Within r2SCAN molecular dynamics, the recoil ejection of Cu from the surface of bare Cu(100) (kick 50° from the outward normal at a random open azimuth to the Cu atom, which has 8 Cu-Cu bonds to the surface and is outermost, 1.01 nm² cell at 0 K, one trajectory after a recoil of 8.799 eV) (remark: may be off, as the trajectory didn't conserve energy well) is found to have a maximum restoring force F_max on Cu of 1.56 eV/Å, a vertical rise Δz of Cu at maximum force of 2.66 Å, an ejection angle from the surface normal as the Cu clears the surface of 71 deg, an E_kin,∥(Cu) on clearing the surface of 3.30 eV, a kinetic energy in the slab upon escape of the copper atom of 0.32 eV and a max atomic displacement (slab atoms, at the time of Cu escape) of 0.46 Å.